Calculated properties

| Formula | Space group | Functional | Remark | Result |
|---|---|---|---|---|
| Ga2 La1 Ni1 Rh1 (112) | P4/nmm | RPBE | on (112), next to Rh | activation barrier Ea for dissociating gaseous CH4 on the surface, calculated with the RPBE functional 1.16 eV; transition-state energy ETS for dissociative adsorption of CH4 with the RPBE functional 1.16 eV |
| Ba3 Hf1 N6 Ti2 (001) | C2/m | RPBE | on (001), C next to Ba, H to Ba and N | activation barrier Ea for dissociating gaseous CH4 on the surface, calculated with the RPBE functional 0.66 eV; transition-state energy ETS for dissociative adsorption of CH4 with the RPBE functional 0.66 eV |
| B1 In2 Pd6 (111) | Fm-3m | RPBE | on (111), next to Pd | activation barrier Ea for dissociating gaseous CH4 on the surface, calculated with the RPBE functional 1.48 eV; transition-state energy ETS for dissociative adsorption of CH4 with the RPBE functional 1.48 eV; RPBE dissociative adsorption energy of CH4 (adjacent fragments) 1.01 eV |
| As6 Ir7 Mg4 (111) | Im-3m | RPBE | on (111), next to Ir | activation barrier Ea for dissociating gaseous CH4 on the surface, calculated with the RPBE functional 0.93 eV; transition-state energy ETS for dissociative adsorption of CH4 with the RPBE functional 0.93 eV |